{"compound": "a free-standing (110) film of 8 cation layers cut from monoclinic (P21/c) ZrO2", "system": "with 1 H2O taken up on each face per 39 Å² cell", "method": "r2SCAN+rVV10", "remark": "not checked against measurements", "⟨M–O⟩ bond length of 3-coordinated surface O atoms [Å]": 2.11, "⟨q_Bader⟩ of surface O_3c [e]": -1.31, "average M–OH bond length for surface OH coordinated to 1 cation [Å]": 2.06, "average Bader charge on surface OH species coordinated to 1 metal atom [e]": -0.68, "avg. M–OH bond length (surface OH, bound to 2 cations) [Å]": 2.14, "mean Bader charge of surface μ_2-OH [e]": -0.69}
{"compound": "brookite TiO2(001) (Pbca, free-standing slab, 6 cation layers)", "system": "indexed on a 9.2 × 5.4 × 5.1 Å cell, with 2 NH3 taken up on each face per 50 Å² cell", "method": "r2SCAN+rVV10", "remark": "not checked against measurements", "⟨M–O⟩ bond length of 3-coordinated surface O atoms [Å]": 1.97, "⟨q_Bader⟩ of surface O_3c [e]": -1.18, "average M–OH bond length for surface OH coordinated to 1 cation [Å]": 1.84, "average Bader charge on surface OH species coordinated to 1 metal atom [e]": -0.58}